Computed values

MgYAu2 [Amm2] by HSE → lowest zone-center optical phonon frequency (negative if imaginary) 59.27 cm-1
TaAu5 [P4/mmm] by GGA-PBEsol → lowest zone-center optical phonon frequency (negative if imaginary) 43.63 cm-1
Sr2LaWO6 [C2/m] by CHGNet 0.3.0 (machine-learned potential) → lowest zone-center optical phonon frequency (negative if imaginary) 33.23 cm-1
Pb2H3I [P-3m1] by PET-OMat-S (machine-learned potential) → lowest zone-center optical phonon frequency (negative if imaginary) -519.4 cm-1
Ti3In5 [Cmmm] by GGA-PBEsol → lowest zone-center optical phonon frequency (negative if imaginary) 84.78 cm-1
Sr2CuO2I [R-3m] by SevenNet-l3i5 (machine-learned potential) → lowest zone-center optical phonon frequency (negative if imaginary) 54.51 cm-1
C12H4I4O2S4 [P-1] by optPBE-vdW → lowest zone-center optical phonon frequency (negative if imaginary) 31.90 cm-1
Pb3YTe4 [Cmmm] by PET-OMAD-S (machine-learned potential) (remark: doubtful: it relaxed to a cell whose proportions differ from the given one's by over 8%) → lowest zone-center optical phonon frequency (negative if imaginary) 14.72 cm-1
BaB2O4 [R3c], +2% uniaxial strain along [0001], other dimensions held by r²SCAN → lowest zone-center optical phonon frequency (negative if imaginary) 49.80 cm-1, direction-averaged optical dielectric constant 2.659, zero-frequency electronic refractive index (directional average) 1.631, Δn (ne − no) -0.118 [experimental value: unstrained BaB2O4 (R3c): refractive index = 1.67 (single crystal); unstrained BaB2O4 (β, R3c): size of the birefringence = 0.12 (single crystal, at 532 nm)]
ZrSiTe, two-dimensional crystal, uniaxially strained by +3% along a shortest lattice vector by CHGNet 0.3.0 (machine-learned potential) → lowest zone-center optical phonon frequency (negative if imaginary) -66.91 cm-1
Al2Cr2C3 [C2/m] by SevenNet-l3i5 (machine-learned potential) → lowest zone-center optical phonon frequency (negative if imaginary) 188.7 cm-1
Li4MgP2 [R-3m] by MACE-MPA-0 (machine-learned potential) → lowest zone-center optical phonon frequency (negative if imaginary) 66.84 cm-1
LuBiAl2O6 [P4/mmm] by SevenNet-l3i5 (machine-learned potential) → lowest zone-center optical phonon frequency (negative if imaginary) -260.5 cm-1
9R-BaGeO3 [R-3m] by GGA-PBEsol → lowest zone-center optical phonon frequency (negative if imaginary) 72.92 cm-1, direction-averaged optical dielectric constant 4.361, zero-frequency electronic refractive index (directional average) 2.088, Δn (ne − no) 0.040 [experimental value: BaGeO3 (hexagonal): refractive index = 1.678 (at 589 nm, least principal value)]
Mn12Ge5 [R32] by PET-OMat-S (machine-learned potential) → lowest zone-center optical phonon frequency (negative if imaginary) 72.25 cm-1
SrAg2Al2 [P4/nmm] by PET-MAD-S 1.6 (machine-learned potential) → lowest zone-center optical phonon frequency (negative if imaginary) 63.21 cm-1
Fe4AuGeC2 [P-6m2] by GGA-PBEsol → lowest zone-center optical phonon frequency (negative if imaginary) 59.50 cm-1
Au2CdSiS3Te [Cm] by PET-MAD-S 1.6 (machine-learned potential) → lowest zone-center optical phonon frequency (negative if imaginary) 33.26 cm-1
Ni4Re [I4/m] by PET-OMat-S (machine-learned potential) → lowest zone-center optical phonon frequency (negative if imaginary) 173.0 cm-1
HfAu8 [I4/mmm] by MACE-MPA-0 (machine-learned potential) → lowest zone-center optical phonon frequency (negative if imaginary) 45.90 cm-1
RuRhCo4 [C2/m] by GGA-PBEsol → lowest zone-center optical phonon frequency (negative if imaginary) -94.60 cm-1
LiAgGaBO4 [I-4] by SevenNet-l3i5 (machine-learned potential) → lowest zone-center optical phonon frequency (negative if imaginary) 87.09 cm-1
La2CoAg [R3m] by PET-OMat-S (machine-learned potential) → lowest zone-center optical phonon frequency (negative if imaginary) 63.59 cm-1
Hf3PdNi2 [P4/mmm] by GGA-PBEsol → lowest zone-center optical phonon frequency (negative if imaginary) 51.06 cm-1
TiBi2FeO6 [R3] by MACE-MPA-0 (machine-learned potential) → lowest zone-center optical phonon frequency (negative if imaginary) 82.47 cm-1
Sr5N2Se2 [C2/m] by GGA-PBEsol → lowest zone-center optical phonon frequency (negative if imaginary) 54.67 cm-1
Xe [P63/mmc] by DFT-LDA → lowest zone-center optical phonon frequency (negative if imaginary) 24.11 cm-1
ZrW2CrN2 [P4mm] by MACE-MPA-0 (machine-learned potential) → lowest zone-center optical phonon frequency (negative if imaginary) 72.34 cm-1
Cu9Zn2 [C2/m] by MACE-MPA-0 (machine-learned potential) → lowest zone-center optical phonon frequency (negative if imaginary) 100.6 cm-1
ThCu2Sb2 [P-3m1] by MACE-MPA-0 (machine-learned potential) → lowest zone-center optical phonon frequency (negative if imaginary) 58.69 cm-1
PdCo4 [C2/m] by EAM (force field) → lowest zone-center optical phonon frequency (negative if imaginary) 121.2 cm-1
Rh7Cd [Fm-3m] by PET-OMat-S (machine-learned potential) → lowest zone-center optical phonon frequency (negative if imaginary) 88.42 cm-1